Simulation summary

Ba5Pt2In (Fmmm), Zn substituting for In, 1 in 4
functional: r2SCAN+SOC
density of electronic states g(E) within roughly 0.4 eV on either side of the Fermi level: 0.748 states/eV per atom

ZnEr, slab cut parallel to the (110) plane, ca. 7 Å thick, outermost erbium exchanged for lutetium
functional: r2SCAN meta-GGA
remark: doubtful
total magnetic moment per atom: 0.55 μB/atom